orthorhombic BeHgS2 [Pmc21, no. 26]; SCAN+rVV10; hole eff. mass (directional harmonic avg.) 0.492 m_0
CaCd3F4Cl4 [Pm]; rVV10 (remark: doubtful); hole eff. mass (directional harmonic avg.) 1.881 m_0
rhombohedral Cd2O6SrTe [R-3, no. 148]; optPBE-vdW (remark: doubtful); hole eff. mass (directional harmonic avg.) 3.314 m_0
orthorhombic Ca2MgSe3 [Immm, no. 71]; WC; hole eff. mass (directional harmonic avg.) 0.407 m_0; median optical transition energy E_med 5.390 eV
monoclinic ordered Cd0.25Hg0.75F2 [Pm, no. 6]; r2SCAN (remark: doubtful); hole eff. mass (directional harmonic avg.) 5.379 m_0
trigonal CdO6P2 [P-31m, no. 162]; r2SCAN+D4; hole eff. mass (directional harmonic avg.) 1.286 m_0
monoclinic Ba2O5Y2 [C2/m, no. 12]; r2SCAN+D3(BJ)-ATM; hole eff. mass (directional harmonic avg.) 1.365 m_0
cubic F6MgTi [Fm-3m, no. 225]; MGGAC (remark: doubtful); hole eff. mass (directional harmonic avg.) 3.128 m_0
trigonal HgMg4O6Zn [P-3m1, no. 164]; LDA; hole eff. mass (directional harmonic avg.) 1.237 m_0
rhombohedral BrCl3I2Pb3 [R3, no. 146]; r2SCAN+rVV10; hole eff. mass (directional harmonic avg.) 0.961 m_0; highest zone-center phonon frequency of the computed cell 157.6 1/cm; ΔH_mix relative to PbClI (P3m1) and PbClBr (P3m1) 2.151 meV per atom
trigonal CaO8Tc2 [P-3m1, no. 164]; r2SCAN+rVV10 (remark: doubtful); hole eff. mass (directional harmonic avg.) 3.094 m_0
monoclinic AsBr3Sb2Sr6 [C2/m, no. 12]; optB88-vdW; hole eff. mass (directional harmonic avg.) 0.492 m_0; ΔH_mix relative to Sr2SbBr (R-3m) and Sr2AsBr (R-3m) 3.860 meV per atom
tetragonal ordered Mg0.5Zn0.5KH2F [I4/mmm, no. 139]; r2SCAN+D4; hole eff. mass (directional harmonic avg.) 0.550 m_0; highest zone-center phonon frequency of the computed cell 1510 1/cm
tetragonal BeCdGe2P4 [I-4, no. 82]; PBEsol; hole eff. mass (directional harmonic avg.) 0.224 m_0; G_VRH 48.02 GPa; E_Hill 120.2 GPa; highest zone-center phonon frequency of the computed cell 534.8 1/cm; ΔH_mix relative to CdGeP2 (I-42d) and BeGeP2 (I-42d) 37.58 meV per atom; ν (Hill average) 0.251
Zn6SeTe5 [P3m1]; r2SCAN; hole eff. mass (directional harmonic avg.) 0.283 m_0
rhombohedral AlF6Ir [R-3, no. 148]; mBEEF (remark: doubtful); hole eff. mass (directional harmonic avg.) 7.678 m_0